Calculated properties

Calculations on BaMgSe3Sr in Pnma (at a temperature of 300 K) with r²SCAN+rVV10 yield a median free path (heat carriers) of 17 nm, a median speed (heat carriers) of 1.9 km/s and a median lifetime (heat carriers) of 8.8 ps. Calculations on B2GeNiO6 in R-3 (at a temperature of 600 K) with r²SCAN+U yield a median free path (heat carriers) of 23 nm, a median speed (heat carriers) of 4.6 km/s and a median lifetime (heat carriers) of 5.1 ps. With r2SCAN meta-GGA, we obtain for cubic Laves phase Cr2Nb (at a temperature of 300 K) a median free path (heat carriers) of 49 nm, a median speed (heat carriers) of 2.8 km/s and a median lifetime (heat carriers) of 19 ps. Calculations on BiCoO5P in P2_1/c (at a temperature of 600 K) with r²SCAN+U yield a median free path (heat carriers) of 11 nm, a median speed (heat carriers) of 2.3 km/s and a median lifetime (heat carriers) of 4.3 ps. Calculations on inverse spinel copper(II) gallate in Imma (at a temperature of 600 K) with r2SCAN meta-GGA yield a median free path (heat carriers) of 55 nm, a median speed (heat carriers) of 3.7 km/s and a median lifetime (heat carriers) of 13 ps. With r2SCAN meta-GGA, we obtain for B6C in R-3m (at a temperature of 600 K) a median free path (heat carriers) of 67 nm, a median speed (heat carriers) of 7.9 km/s and a median lifetime (heat carriers) of 7.9 ps. Calculations on SSeSn2 in Pmn2_1 (at a temperature of 300 K) with r²SCAN+rVV10 yield a median free path (heat carriers) of 14 nm, a median speed (heat carriers) of 1.5 km/s and a median lifetime (heat carriers) of 8.6 ps. With r2SCAN meta-GGA, we obtain for Cu2MgSiS4 in I-42m (at 600 K) a median free path (heat carriers) of 45 nm, a median speed (heat carriers) of 2.9 km/s and a median lifetime (heat carriers) of 14 ps.